{"formula": "Mg₅Pd₄In", "sg": "P4/mmm, #123", "xc": "DFT-r2SCAN", "Mg–Pd nearest-neighbor distance [angstrom]": 2.72, "In–In nearest-neighbor distance [angstrom]": 3.11}
{"formula": "Tl₄CaPu₃O₁₂", "sg": "Im3̄m, #229", "xc": "r²SCAN+U", "Pu–O nearest-neighbor distance [angstrom]": 1.92, "Ca–O nearest-neighbor distance [angstrom]": 2.39, "Tl–O nearest-neighbor distance [angstrom]": 3.04}
{"formula": "C₁₅H₂₀N₂O₃", "sg": "Cc, #9", "xc": "r²SCAN+rVV10", "H–O nearest-neighbor distance [angstrom]": 0.98, "H–N nearest-neighbor distance [angstrom]": 1.06, "C–H nearest-neighbor distance [angstrom]": 1.08, "C–O nearest-neighbor distance [angstrom]": 1.25, "C–N nearest-neighbor distance [angstrom]": 1.34, "C–C nearest-neighbor distance [angstrom]": 1.36}
{"formula": "C16H15NO3S", "sg": "P-1", "xc": "r²SCAN+rVV10", "H–O nearest-neighbor distance [angstrom]": 0.97, "C–H nearest-neighbor distance [angstrom]": 1.08, "C–C nearest-neighbor distance [angstrom]": 1.36, "C–N nearest-neighbor distance [angstrom]": 1.41, "O–S nearest-neighbor distance [angstrom]": 1.43}
{"formula": "DyZn₃", "sg": "Pnma, #62", "xc": "DFT-r2SCAN", "Zn–Zn nearest-neighbor distance [angstrom]": 2.54, "Dy–Zn nearest-neighbor distance [angstrom]": 2.96}
{"formula": "Mg₂Pt₄Si₃", "sg": "Cmce, #64", "xc": "DFT-r2SCAN", "Pt–Si nearest-neighbor distance [angstrom]": 2.39, "Mg–Pt nearest-neighbor distance [angstrom]": 2.81}
{"formula": "Sc₄Ti₂Si₃N₃", "sg": "C2/c, #15", "xc": "DFT-r2SCAN", "Ti–N nearest-neighbor distance [angstrom]": 2.09, "Sc–N nearest-neighbor distance [angstrom]": 2.22, "Si–Si nearest-neighbor distance [angstrom]": 2.52}
{"formula": "Ca3YTi4O12", "sg": "Pm", "xc": "r²SCAN+U", "Ti–O nearest-neighbor distance [angstrom]": 1.95, "Y–O nearest-neighbor distance [angstrom]": 2.27, "Ca–O nearest-neighbor distance [angstrom]": 2.32}
{"formula": "Pd3Bi2S2", "sg": "I213", "xc": "DFT-r2SCAN", "Pd–S nearest-neighbor distance [angstrom]": 2.34, "Pd–Bi nearest-neighbor distance [angstrom]": 2.79}
{"formula": "AgIn₇", "sg": "Fm3̄m, #225", "xc": "DFT-r2SCAN", "Ag–In nearest-neighbor distance [angstrom]": 3.28, "In–In nearest-neighbor distance [angstrom]": 3.28}
{"formula": "TlAc₂AgS₄", "sg": "Cmcm, #63", "xc": "r²SCAN+rVV10", "Ag–S nearest-neighbor distance [angstrom]": 2.56, "Ac–S nearest-neighbor distance [angstrom]": 2.95, "Tl–S nearest-neighbor distance [angstrom]": 3.23}
{"formula": "La3Co4", "sg": "Immm", "xc": "DFT-r2SCAN", "Co–Co nearest-neighbor distance [angstrom]": 2.28, "La–Co nearest-neighbor distance [angstrom]": 3.02}
{"formula": "Sc₂Ti₃Si₄", "sg": "P2₁/c, #14", "xc": "DFT-r2SCAN", "Si–Si nearest-neighbor distance [angstrom]": 2.42, "Ti–Si nearest-neighbor distance [angstrom]": 2.52, "Sc–Si nearest-neighbor distance [angstrom]": 2.72}
{"formula": "Pt₅Cu₂Ga", "sg": "Pbam, #55", "xc": "DFT-r2SCAN", "Pt–Ga nearest-neighbor distance [angstrom]": 2.58, "Pt–Cu nearest-neighbor distance [angstrom]": 2.66}
{"formula": "BiCd3GaO6", "sg": "R3m", "xc": "DFT-r2SCAN", "Ga–O nearest-neighbor distance [angstrom]": 1.88, "Cd–O nearest-neighbor distance [angstrom]": 2.18, "Bi–O nearest-neighbor distance [angstrom]": 2.39}
{"formula": "Pb₃MnBr₈", "sg": "C222, #21", "xc": "r²SCAN+U+rVV10", "Mn–Br nearest-neighbor distance [angstrom]": 2.70, "Pb–Br nearest-neighbor distance [angstrom]": 2.97}
{"formula": "YScZn₁₀", "sg": "Pmmm, #47", "xc": "DFT-r2SCAN", "Zn–Zn nearest-neighbor distance [angstrom]": 2.51, "Sc–Zn nearest-neighbor distance [angstrom]": 2.93, "Y–Zn nearest-neighbor distance [angstrom]": 3.04}
{"formula": "In₃Sn₃Bi", "sg": "P1̄, #2", "xc": "DFT-r2SCAN", "In–Sn nearest-neighbor distance [angstrom]": 3.06, "Sn–Bi nearest-neighbor distance [angstrom]": 3.06, "In–In nearest-neighbor distance [angstrom]": 3.07}
{"formula": "FrCu₂BrCl₂", "sg": "P2₁/m, #11", "xc": "r²SCAN+rVV10", "Cu–Cl nearest-neighbor distance [angstrom]": 2.31, "Cu–Br nearest-neighbor distance [angstrom]": 2.46, "Fr–Cl nearest-neighbor distance [angstrom]": 3.54}
{"formula": "Nb₃Te₄Se₂", "sg": "P3m1, #156", "xc": "r²SCAN+rVV10", "Nb–Se nearest-neighbor distance [angstrom]": 2.64, "Nb–Te nearest-neighbor distance [angstrom]": 2.79}
{"formula": "La₄RhTe₃", "sg": "P2/c, #13", "xc": "r²SCAN+rVV10", "La–Rh nearest-neighbor distance [angstrom]": 2.82, "La–Te nearest-neighbor distance [angstrom]": 3.17}
{"formula": "NaTlMn2I8", "sg": "P-3", "xc": "r²SCAN+U+rVV10", "Mn–I nearest-neighbor distance [angstrom]": 2.65, "Na–I nearest-neighbor distance [angstrom]": 3.10, "Tl–I nearest-neighbor distance [angstrom]": 4.07}
{"formula": "CoRhTeO₆", "sg": "P3̄1c, #163", "xc": "r²SCAN+U", "Te–O nearest-neighbor distance [angstrom]": 1.94, "Rh–O nearest-neighbor distance [angstrom]": 1.99, "Co–O nearest-neighbor distance [angstrom]": 2.12}
{"formula": "Y₄AlSn₃", "sg": "Pmm2, #25", "xc": "DFT-r2SCAN", "Al–Sn nearest-neighbor distance [angstrom]": 2.80, "Sn–Sn nearest-neighbor distance [angstrom]": 2.97, "Y–Sn nearest-neighbor distance [angstrom]": 3.09, "Y–Al nearest-neighbor distance [angstrom]": 3.12}
{"formula": "Ca₂LaIn", "sg": "P4/mmm, #123", "xc": "DFT-r2SCAN", "Ca–Ca nearest-neighbor distance [angstrom]": 3.53, "La–In nearest-neighbor distance [angstrom]": 3.53}
{"formula": "V₄GeSiC₂", "sg": "P6̄m2, #187", "xc": "DFT-r2SCAN", "V–C nearest-neighbor distance [angstrom]": 2.03, "V–Si nearest-neighbor distance [angstrom]": 2.53, "V–Ge nearest-neighbor distance [angstrom]": 2.60}
{"formula": "PtCu2Ga2", "sg": "C2/m", "xc": "DFT-r2SCAN", "Cu–Cu nearest-neighbor distance [angstrom]": 2.57, "Cu–Ga nearest-neighbor distance [angstrom]": 2.57, "Pt–Ga nearest-neighbor distance [angstrom]": 2.62}
{"formula": "MnFe₅Ge₃", "sg": "P3̄1m, #162", "xc": "DFT-r2SCAN", "Fe–Ge nearest-neighbor distance [angstrom]": 2.38, "Fe–Fe nearest-neighbor distance [angstrom]": 2.57, "Mn–Mn nearest-neighbor distance [angstrom]": 2.57}
{"formula": "Mg₈Al₃", "sg": "P1̄, #2", "xc": "DFT-r2SCAN", "Mg–Al nearest-neighbor distance [angstrom]": 2.81}
{"formula": "SrSc2Se4", "sg": "Pnma", "xc": "r²SCAN+rVV10", "Sc–Se nearest-neighbor distance [angstrom]": 2.66, "Sr–Se nearest-neighbor distance [angstrom]": 3.13}
{"formula": "Zr₂Ni₃Si₅", "sg": "Ibam, #72", "xc": "DFT-r2SCAN", "Ni–Si nearest-neighbor distance [angstrom]": 2.18, "Zr–Si nearest-neighbor distance [angstrom]": 2.73}
{"formula": "NaAg2TeCl8", "sg": "P2/m", "xc": "r²SCAN+rVV10", "Ag–Cl nearest-neighbor distance [angstrom]": 2.50, "Te–Cl nearest-neighbor distance [angstrom]": 2.53, "Na–Cl nearest-neighbor distance [angstrom]": 2.68}